{"compound": "beta-Ga2O3", "space_group": "C2/m", "system": "Au at the Ga position (Au(Ga)), charge +1, spin 1/2, on the Ga site with 6 O at a mean 2.00 Å, about C1 symmetry, nucleus: O with 2 Ga at 1.87 to 2.00 Å and 1 Au at 2.00 Å, 2.0 Å from the atom with the most spin", "method": "DD-PBE0 on HSE06 geometries", "remark": "the sign means little, as η is near 1", "nuclear quadrupole coupling constant of ¹⁷O [MHz]": 8.40}
{"compound": "HfSiO4", "space_group": "I41/amd", "system": "F on O's site next to Ti on Hf's site, charge 0, spin 1/2, about Cs symmetry, nucleus: O with 1 Si at 1.63 Å, 1 Ti at 2.11 Å and 1 Hf at 2.25 Å, 2.11 Å from the atom with the most spin, mean of 2 alike", "method": "r²SCAN on HSE06 geometries", "remark": "the sign means little, as η is near 1", "nuclear quadrupole coupling constant of ¹⁷O [MHz]": -2.98}
{"compound": "sapphire (alumina)", "system": "bismuth at the aluminum position, charge -1, spin 1/2, about C3 symmetry, nucleus: O with 4 Al at 1.88 to 2.00 Å, 2.95 Å from the atom with the most spin, mean of 3 alike", "method": "r²SCAN on HSE06 geometries", "nuclear quadrupole coupling constant of ¹⁷O [MHz]": 2.24, "net unpaired spin inside the atomic Voronoi polyhedron [electrons]": 0.060}
{"compound": "monoclinic HfO2", "system": "Nb at the Hf position adjacent to Si at the Hf position (Nb(Hf)–Si(Hf)), charge 0, spin 1/2, about C1 symmetry, nucleus: O with 1 Nb at 2.01 Å and 2 Hf at 2.15 to 2.18 Å, 2.01 Å from the atom with the most spin", "method": "r²SCAN on HSE06 geometries", "nuclear quadrupole coupling constant of ¹⁷O [MHz]": -1.08, "net unpaired spin inside the atomic Voronoi polyhedron [electrons]": 0.019}
{"compound": "ordered Hf0.5Zr0.5O2", "space_group": "Pc", "system": "Ta at the Hf position adjacent to Y at the Hf position (Ta(Hf)–Y(Hf)), polar orthorhombic phase, Hf and Zr in alternate (001) planes, charge +1, spin 1/2, about C1 symmetry, nucleus: O with 2 Hf at 2.12 to 2.21 Å, 1 Zr at 2.28 Å and 1 O at 2.33 Å, with the most spin", "method": "r²SCAN on HSE06 geometries", "remark": "a lower, rearranged state exists", "nuclear quadrupole coupling constant of ¹⁷O [MHz]": -7.69, "net unpaired spin inside the atomic Voronoi polyhedron [electrons]": 0.506}
{"compound": "rutile O2Ti", "system": "vanadium at the Ti position, charge -1, spin 1, about D2h symmetry, nucleus: O with 2 Ti at 1.89 to 1.92 Å and 1 V at 2.01 Å, 2.01 Å from the atom with the most spin, mean of 4 alike", "method": "r²SCAN on HSE06 geometries", "nuclear quadrupole coupling constant of ¹⁷O [MHz]": 1.36, "net unpaired spin inside the atomic Voronoi polyhedron [electrons]": 0.015}
{"compound": "B4 OZn", "system": "Bi at the Zn position (Bi(Zn)), charge +2, spin 1/2, about C3v symmetry, nucleus: O with 4 Zn at 1.93 to 1.98 Å, 5.3 Å from the atom with the most spin, mean of 3 alike", "method": "r²SCAN on HSE06 geometries", "nuclear quadrupole coupling constant of ¹⁷O [MHz]": -0.40, "net unpaired spin inside the atomic Voronoi polyhedron [electrons]": 0.005}
{"compound": "m-O2Zr", "system": "La at the Zr position adjacent to Sc at the Zr position (La(Zr)–Sc(Zr)), charge -1, spin 1/2, about C1 symmetry, nucleus: O with 1 Sc at 2.04 Å, 1 Zr at 2.09 Å, 1 O at 2.12 Å and 1 La at 2.37 Å, with the most spin", "method": "r²SCAN on HSE06 geometries", "remark": "this charge is never the stable one", "nuclear quadrupole coupling constant of ¹⁷O [MHz]": -7.53, "net unpaired spin inside the atomic Voronoi polyhedron [electrons]": 0.465}
{"compound": "hexagonal La2O3", "space_group": "P-3m1", "system": "Hf at the La position adjacent to a vacant O site (Hf(La)–Vac(O)), charge -2, spin 3/2, on the O site with 4 La at a mean 2.39 Å, about C3v symmetry, nucleus: O with 5 La at 2.42 to 2.80 Å, 5.28 Å from the atom with the most spin, mean of 3 alike", "method": "r²SCAN on HSE06 geometries", "remark": "the ground state is unsure", "nuclear quadrupole coupling constant of ¹⁷O [MHz]": 0.94, "net unpaired spin inside the atomic Voronoi polyhedron [electrons]": -0.005}
{"compound": "α-quartz GeO2", "space_group": "P3121", "system": "F on O's site next to Y on Ge's site, charge -1, spin 1/2, about C1 symmetry, nucleus: O with 2 Ge at 1.74 to 1.79 Å, 1.79 Å from the atom with the most spin", "method": "r²SCAN on HSE06 geometries", "remark": "this charge is never the stable one", "nuclear quadrupole coupling constant of ¹⁷O [MHz]": -6.54, "net unpaired spin inside the atomic Voronoi polyhedron [electrons]": 0.149}
{"compound": "cubic O3Y2", "system": "Al at the Y position (Al(Y)), charge +1, spin 1/2, on the Y site with 6 O at a mean 2.28 Å, about C1 symmetry, nucleus: O with 1 Al at 1.87 Å and 3 Y at 2.39 to 2.57 Å, 2.77 Å from the atom with the most spin", "method": "r²SCAN on HSE06 geometries", "nuclear quadrupole coupling constant of ¹⁷O [MHz]": -2.14, "net unpaired spin inside the atomic Voronoi polyhedron [electrons]": 0.112}